First-principles data

BaGa4 (I4/mmm), La substituting for Ba, 1 in 5 by r2SCAN -> near-Fermi-level density of states (DOS, window half-width ≈ 0.4 eV) 0.242 states/eV per atom
Cu2Sb-type MnAlGe (P4/nmm) by HSE06 -> near-Fermi-level density of states (DOS, window half-width ≈ 0.4 eV) 0.291 states/eV per atom, electron spin polarization in an energy window around EF -17.54 %, largest local magnetic moment (spin contribution) 3.853 μ_B; vs experiment: ordered moment = 1.7 μB (Cu2Sb type, for Mn, M(I) site)
L12 TiPd3 (Pm-3m), substitutional cadmium impurity at the titanium site, site fraction 1/8 by PBEsol -> near-Fermi-level density of states (DOS, window half-width ≈ 0.4 eV) 0.330 states/eV per atom
Sn6Sb2TeSe3 (P-1) by r2SCAN+rVV10+SOC -> near-Fermi-level density of states (DOS, window half-width ≈ 0.4 eV) 0.446 states/eV per atom
AsP (P3m1), neutral P vacancy, 36-atom cell by SCAN+rVV10 -> near-Fermi-level density of states (DOS, window half-width ≈ 0.4 eV) 0.198 states/eV per atom
Hf2Zr2Al3 (P6/mmm), substitutional tantalum impurity at the zirconium site, site fraction 1/12 by HISS -> near-Fermi-level density of states (DOS, window half-width ≈ 0.4 eV) 0.370 states/eV per atom
TaW2MoSe8 (P-6m2), neutral lithium interstitial, calculated in a cell of 36 atoms by OFR2 -> near-Fermi-level density of states (DOS, window half-width ≈ 0.4 eV) 0.372 states/eV per atom
YPt2Ge (P6_3/mmc), neutral vacancy on the platinum sublattice, calculated in a cell of 32 atoms by HSE03 -> near-Fermi-level density of states (DOS, window half-width ≈ 0.4 eV) 0.339 states/eV per atom
rhombohedral Ni3C by r2SCAN+SOC -> near-Fermi-level density of states (DOS, window half-width ≈ 0.4 eV) 0.581 states/eV per atom
VMo3Ga2C2 (P3m1), neutral Mo vacancy (site 2 of 3), 32-atom cell by HSE06 (remark: doubtful: the average over energy may be far from the value at the Fermi level itself, and can even change the other way) -> near-Fermi-level density of states (DOS, window half-width ≈ 0.4 eV) 0.419 states/eV per atom
Mg4ZnNi3O8 (P-6m2) by PBEsol -> near-Fermi-level density of states (DOS, window half-width ≈ 0.4 eV) 0.462 states/eV per atom, electron spin polarization in an energy window around EF -19.93 %, largest local magnetic moment (spin contribution) 0.606 μ_B
CaLa2Ir (R3m), Gd substituting for La (site 1 of 2), 1 in 14 by r2SCAN -> near-Fermi-level density of states (DOS, window half-width ≈ 0.4 eV) 0.866 states/eV per atom, electron spin polarization in an energy window around EF 8.90 %, total spin moment ms of the cell 9.187 μ_B, largest local magnetic moment (spin contribution) 7.189 μ_B
Sr2Mg3GaSn4 (P-4m2), neutral boron interstitial, calculated in a cell of 30 atoms by BEEF-vdW -> near-Fermi-level density of states (DOS, window half-width ≈ 0.4 eV) 0.318 states/eV per atom
SnSi3C (C2/m) by BLYP -> near-Fermi-level density of states (DOS, window half-width ≈ 0.4 eV) 0.295 states/eV per atom
Nb2Mn3Ge (P6_3/mmc), substitutional titanium impurity at the niobium site, site fraction 1/12 by PBEsol -> near-Fermi-level density of states (DOS, window half-width ≈ 0.4 eV) 1.071 states/eV per atom, electron spin polarization in an energy window around EF 45.57 %, total spin moment ms of the cell 15.66 μ_B, largest local magnetic moment (spin contribution) 1.042 μ_B
RbFe2Te3 (Cmcm), neutral vacancy on the iron sublattice, calculated in a cell of 24 atoms by LDA -> near-Fermi-level density of states (DOS, window half-width ≈ 0.4 eV) 0.621 states/eV per atom, electron spin polarization in an energy window around EF 5.18 %, total spin moment ms of the cell 3.522 μ_B, largest local magnetic moment (spin contribution) 2.490 μ_B
ZrTa3C4 (Pmmm), neutral Ta vacancy (site 1 of 2), 32-atom cell by HSE06 (remark: doubtful) -> near-Fermi-level density of states (DOS, window half-width ≈ 0.4 eV) 0.201 states/eV per atom
Hf5ZrC3N3 (P3m1), substitutional titanium impurity at the hafnium site (site 3 of 5), site fraction 1/15 by mBEEF -> near-Fermi-level density of states (DOS, window half-width ≈ 0.4 eV) 0.215 states/eV per atom
Ca2Al3Si4 (P21) by r2SCAN+D4 -> near-Fermi-level density of states (DOS, window half-width ≈ 0.4 eV) 0.329 states/eV per atom
MoNi5 (Cmmm), substitutional palladium impurity at the nickel site (site 3 of 3), site fraction 1/30 by HSE06 -> near-Fermi-level density of states (DOS, window half-width ≈ 0.4 eV) 0.546 states/eV per atom
Ta5WC6 (C2/m), substitutional silicon impurity at the carbon site (next to 4 Ta and 2 W), site fraction 1/18 by HSE06 -> near-Fermi-level density of states (DOS, window half-width ≈ 0.4 eV) 0.290 states/eV per atom
La2IrNi4Sb3 (P-4m2) by r2SCAN+rVV10 -> near-Fermi-level density of states (DOS, window half-width ≈ 0.4 eV) 0.861 states/eV per atom
YbMgGe (Pnma), neutral Mg-on-Ge antisite, 24-atom cell by HSE06 -> near-Fermi-level density of states (DOS, window half-width ≈ 0.4 eV) 0.259 states/eV per atom
BaSrTiRuO6 (F-43m) by HSE06 -> near-Fermi-level density of states (DOS, window half-width ≈ 0.4 eV) 0.174 states/eV per atom, electron spin polarization in an energy window around EF -100 %, largest local magnetic moment (spin contribution) 1.299 μ_B